layered hexagonal phase of GaN containing zinc at 8.33% and silicon at 8.33% of the cation sites, constrained to stay flat, epitaxial constraint: wurtzite-phase (0001), biaxial strain 0%, single quasirandom configuration, Ga40Zn4Si4N48 by DFT (r2SCAN) (remark: not checked against measurements) => unit-cell parameter a 3.169 angstrom, cell parameter c 5.055 angstrom